| formula | system | functional | average in-plane stress (positive = tensile, negative = compressive) [GPa] |
|---|---|---|---|
| Mg-doped m-ZrO<sub>2</sub> (P21/c), 6.25 cat% Mg, with 3.12% compensating O vacancies | ε<sub>xx</sub> = ε<sub>yy</sub> = 0% referred to the polar phase's (001) plane, this phase's own lowest-energy orientation, one SQS realization, Zr<sub>30</sub>Mg<sub>2</sub>O<sub>62</sub> | r2SCAN+rVV10 | -0.7 |
| polar orthorhombic ZrO<sub>2</sub> with Ce substituting for 6.25% of the cations | (001) film, equibiaxial strain +3%, one SQS realization, cell contents Zr<sub>30</sub>Ce<sub>2</sub>O<sub>64</sub> | r2SCAN+rVV10 | 10.5 |